HfZrN [Pmn21]; PET-OMat-S (machine-learned potential); formation energy -1.30 eV per atom
MoNbS3 [#11]; PET-OMat-S (machine-learned potential); formation energy -0.90 eV per atom
AlScInLuO6 [#146]; BLYP; formation energy -2.96 eV per atom
Al2In2N3As [#6]; DFT (PBE) (remark: doubtful: it includes the strain energy of another functional's geometry); formation energy -0.37 eV per atom
Y2ScLaO6 [#8]; DFT (PBEsol); formation energy -3.55 eV per atom
AlPd4RuI2 [#139]; PBE+D3(BJ); formation energy -0.36 eV per atom
CaHgP [P-62m]; PET-OMAD-S (machine-learned potential); formation energy -0.62 eV per atom
cubic SrF2 [Fm-3m]; DFT (PBEsol); formation energy -3.97 eV per atom; vs measured: formation enthalpy = -1214.6 kJ/mol (298 K)
Si3C2Ge [#44]; PBE+D3(BJ) (remark: doubtful: it includes the strain energy of another functional's geometry); formation energy 0.09 eV per atom
L12-ordered Fe3Pt; DFT (PBE); formation energy -0.07 eV per atom
YAl2N3 [Cmc21]; r2SCAN+rVV10 (remark: doubtful: it includes the strain energy of another functional's geometry); formation energy -1.75 eV per atom
BiLi2AsO6 [#146]; AM05 (remark: doubtful: it includes the strain energy of another functional's geometry); formation energy -1.34 eV per atom
HfNbAlC [P-3m1]; DFT (PBEsol) (remark: doubtful: it includes the strain energy of another functional's geometry); formation energy -0.66 eV per atom
PdNi3Fe4B8 [#8]; MACE-MPA-0 (machine-learned potential); formation energy -0.23 eV per atom
Ta3Co3Ge2Si [P-62m]; SevenNet-l3i5 (machine-learned potential); formation energy -0.46 eV per atom
ReWS2Te2 [#6]; r2SCAN+rVV10 (remark: doubtful: it includes the strain energy of another functional's geometry); formation energy -0.29 eV per atom
MnMgN2 [#122]; RPBE (remark: doubtful: it includes the strain energy of another functional's geometry); formation energy -0.45 eV per atom
Bi2Sb2Se3Te2S [#8]; PBEsol+D3(BJ) (remark: doubtful: it includes the strain energy of another functional's geometry); formation energy -0.24 eV per atom
Al2ScYO6 [#146]; r2SCAN+rVV10; formation energy -3.51 eV per atom
Nb2TaCN2 [#71]; DFT (PBEsol); formation energy -1.02 eV per atom
MgGeBr6 [#146]; DFT (r2SCAN) (remark: doubtful: it includes the strain energy of another functional's geometry); formation energy -1.08 eV per atom
SnSiGe2 [Imm2]; DFT (PBE); formation energy 0.08 eV per atom
Ga8TeSe3S4, sheet; DFT (PBEsol); formation energy -0.56 eV per atom
WTiNaO4 [#156]; PBE+D3(BJ); formation energy -2.10 eV per atom
Sb2Se3 (antimony(III) selenide) [#62], 2D sheet, 1 monolayer; PBEsol+D3(BJ) (remark: doubtful: it includes the strain energy of another functional's geometry); formation energy -0.04 eV per atom
normal spinel magnesium orthostannate; DFT (PBE); formation energy -2.22 eV per atom
GaHgScO4 [#160]; DFT (LDA) (remark: doubtful: it includes the strain energy of another functional's geometry); formation energy -2.30 eV per atom
CdPbCs2Cl6 [#123]; PET-OMat-S (machine-learned potential); formation energy -1.67 eV per atom
InGaSb2 [P3m1]; DFT (PBE) (remark: doubtful: it includes the strain energy of another functional's geometry); formation energy -0.09 eV per atom
TaScC2 [#166]; PET-OMat-S (machine-learned potential); formation energy -0.74 eV per atom
Ti2Cl3I3 [#6]; DFT (r2SCAN) (remark: doubtful: it includes the strain energy of another functional's geometry); formation energy -1.49 eV per atom
Pb3SnSe4 [#221]; DFT (PBEsol); formation energy -0.50 eV per atom